Simulation summary

* LaPtPO (space group P$\bar{1}$, triclinic): r²SCAN+rVV10 average volume per atom 18.2 Å^3/atom
* Nb$_{2}$Fe (space group Cmcm, orthorhombic): DFT-r2SCAN crystallographic density D$_{x}$ 8.44 g/cm³, formation energy ΔE$_{cp}$ relative to the most competing phases 104 meV per atom, energy of cohesion 5.76 eV/atom, total DOS at the Fermi energy 0.92 per eV per atom
* V$_{9}$InSn$_{2}$ (space group P$\bar{3}$c1, trigonal): DFT-PBEsol formation energy per atom -0.03 eV/atom
* ScIrTe (space group F$\bar{4}$3m, cubic): DFT-r2SCAN shear modulus G 61 GPa, elastic modulus (E) 160 GPa
* Mo$_{2}$O$_{5}$ (space group P4/n, tetragonal): r²SCAN+U crystallographic density D$_{x}$ 4.72 g/cm³, formation energy ΔE$_{cp}$ relative to the most competing phases 124 meV per atom
* AuO (space group C2/m, monoclinic), NM calculation: r²SCAN+rVV10 formation energy per atom -0.08 eV/atom
* Cu2O3 (space group R-3c): r²SCAN+U+rVV10 average volume per atom 9.3 Å^3/atom
* CoRhZrTe₆ (space group Pm, No. 6), non-spin-polarized: r²SCAN+rVV10 formation energy per atom -0.53 eV/atom